First-principles data

When the (100) surface of SrPtAuAl5 [Imm2] (4.1 Å film) is calculated with vdW-DF2 (remark: doubtful: it includes the strain energy of another functional's geometry), the surface energy is 1.0 J/m².

We ran HSE on the (010) surface of Ba2SrAg [Pnma] (5.5 Å film) (remark: doubtful: it includes the strain energy of another functional's geometry) and found that its surface energy is 0.3 J/m².

When a (110)-oriented Ca2Mg3Y surface [P4/mmm, #123] (t_film = 8.1 Å) is calculated with r2SCAN+D3(BJ), the surface energy is 0.9 J/m².

We ran HSE on a (10-10)-oriented Ta2RuN3 surface [P-62m, #189] (t_film = 4.4 Å) (remark: doubtful: it includes the strain energy of another functional's geometry) and found that its surface energy is 3.5 J/m².

We ran r²SCAN on a (10-10)-oriented MgAu4CuAl2 surface [R-3m, #166] (t_film = 5.1 Å) (remark: doubtful: the cells may differ in a second way, such as a distortion that only some of them made, so their differences needn't come from the stated change) and found that its surface energy is 0.8 J/m².

When a (100)-oriented Ac4CoCl5 surface [Immm, #71] (t_film = 8.0 Å) is calculated with r2SCAN+rVV10, the surface energy is 0.7 J/m².

We ran r²SCAN on the (001) surface of NaIBr3 [P-1] (16.1 Å film) (remark: doubtful: it includes the strain energy of another functional's geometry) and found that its surface energy is 0.1 J/m².

When a (100)-oriented La4CoBi2 surface [I4/mmm, #139] (t_film = 7.4 Å) is calculated with r²SCAN, the surface energy is 0.8 J/m².

When a (100)-oriented YNiF5 surface [C2/c, #15] (t_film = 8.1 Å) is calculated with HSE (remark: not the ground state), the surface energy is 0.9 J/m².

When a (001)-oriented scheelite-type SrZnF4 surface (t_film = 5.8 Å) is calculated with MACE-MPA-0 (machine-learned potential), the surface energy is 0.4 J/m².

When a (010)-oriented Ta3W2Mo surface [Cmmm, #65] (t_film = 13.6 Å) is calculated with PET-OMAD-S (machine-learned potential), the surface energy is 3.0 J/m².

When a (010)-oriented ScInAlN3 surface [C2/c, #15] (t_film = 9.3 Å) is calculated with GGA-PBEsol, the surface energy is 2.2 J/m².

We ran r²SCAN on the (11-20) surface of SrBi2O6 [P-31m] (8.4 Å film) and found that its surface energy is 1.1 J/m².

We ran GGA-PBEsol on a (100)-oriented CaPtCuGa2 surface [I-4m2, #119] (t_film = 4.1 Å) and found that its surface energy is 1.0 J/m².

We ran r²SCAN on the (10-10) surface of La3ZnIn2 [P-3m1] (9.4 Å film) and found that its surface energy is 0.8 J/m².

We ran HSE03 on a (100)-oriented Zn2Ga2Al3 surface [C2/m, #12] (t_film = 17.1 Å) (remark: doubtful: it includes the strain energy of another functional's geometry) and found that its surface energy is 0.8 J/m².

We ran SevenNet-l3i5 (machine-learned potential) on a (100)-oriented MnCoZn2 surface [I4/mmm, #139] (t_film = 5.5 Å) and found that its surface energy is 1.5 J/m².

When a (001)-oriented Ti2Ni3 surface [Cmcm, #63] (t_film = 6.4 Å) is calculated with MACE-MPA-0 (machine-learned potential), the surface energy is 1.7 J/m².

When a (100)-oriented MgLaIrSi2 surface [I-4m2, #119] (t_film = 6.2 Å) is calculated with MACE-MPA-0 (machine-learned potential), the surface energy is 1.3 J/m².

When a (110)-oriented Hf2TiNi surface [P4/mmm, #123] (t_film = 8.8 Å) is calculated with PET-OMat-S (machine-learned potential), the surface energy is 1.4 J/m².

We ran HSE on a (11-20)-oriented NiSiP2 surface [P3m1, #156] (t_film = 5.2 Å) (remark: doubtful: it includes the strain energy of another functional's geometry) and found that its surface energy is 0.9 J/m².

We ran HSE on a (11-20)-oriented ordered Mg0.2Zn0.8S0.8Te0.2 surface [R3m, #160] (t_film = 3.9 Å) and found that its surface energy is 0.3 J/m².

When a (101)-oriented V8Mo surface [I4/mmm, #139] (t_film = 5.6 Å) is calculated with PET-MAD-S 1.6 (machine-learned potential), the surface energy is 2.9 J/m².

When a (100)-oriented YbNi2Ge2 surface [I4/mmm, #139] (t_film = 6.0 Å) is calculated with r²SCAN, the surface energy is 1.5 J/m².